Calculated properties

Within r2SCAN+rVV10, MgSb4Se7 (P-3m1, trigonal) is found to have a valence-band separation E_v1 − E_v2 of 0.33 eV.

C14H14O3P2S (P-1, triclinic) was studied in r2SCAN+rVV10, where its valence-band separation E_v1 − E_v2 equals 0.00 eV.